First-principles data

We ran DFT-PBEsol on the (100) surface plane of orthorhombic PdHf2Si2 (No. 71) (3.8 Å thick film) and found that its work function is 4.05 eV.
We ran DFT-HSE06 on a slab cut parallel to the (100) plane of HfScMg (around 8 angstroms thick, outermost magnesium swapped out for silver) and found that its work function is 3.37 eV.
We ran DFT-r2SCAN on the (11-20) surface plane of rhombohedral Pd3Ge4 (No. 166) (7.9 Å thick film) and found that its work function is 4.68 eV.
When the (100) surface plane of tetragonal Pt3CaSi (No. 107) (6.0 Å thick film) is calculated with HSE03, the work function is 4.12 eV.
When the (111) surface plane of fluorite-type Ga2Au (3.5 Å thick film) is calculated with DFT-PBEsol (remark: doubtful), the work function is 4.24 eV.
When the (10-10) surface of Mg2YPd4Al (R-3m) (5.2 Å film) is calculated with DFT-PBEsol, the work function is 3.76 eV.
When the (101) surface plane of tetragonal Al4Mo2Sc (No. 139) (8.2 Å thick film) is calculated with SG4, the work function is 4.50 eV.
When the (010) surface of ZrSb (Cmcm) (5.2 Å film) is calculated with DFT (LDA), the work function is 4.75 eV.
We ran vdW-DF3-opt2 on the (010) surface plane of monoclinic GaNi2S3 (No. 9) (16.2 Å thick film) and found that its work function is 5.58 eV.
When the (100) surface of Zr3TiN4 (I4/mmm) (11.2 Å film) is calculated with MGGAC, the work function is 2.19 eV.
When the (110) surface plane of tetragonal CrW3V4 (No. 123) (8.5 Å thick film) is calculated with DFT-HSE06, the work function is 4.94 eV.
We ran DFT-HSE06 on the (001) surface plane of tetragonal Sc4BBi2 (No. 139) (7.5 Å thick film) and found that its work function is 2.76 eV.
We ran DFT-HSE06 on the (101) surface plane of tetragonal Hf2Ge (No. 140) (6.1 Å thick film) and found that its work function is 3.38 eV.
We ran DFT-PBEsol on a slab cut parallel to the (010) plane of Zn2AgPd8 (roughly 10 angstroms thick, using the ordered phase's crystallographic axes, outermost palladium atoms replaced by nickel) (remark: doubtful: the cells may differ in a second way, such as a distortion that only some of them made, so their differences needn't come from the stated change) and found that its work function is 4.92 eV.
We ran HISS on the (11-20) surface plane of trigonal Zn2LaSrSi2 (No. 164) (4.2 Å thick film) and found that its work function is 3.00 eV.
When the (110) surface of Co2Ni (I4/mmm) (5.2 Å film) is calculated with DFT-r2SCAN, the work function is 4.56 eV.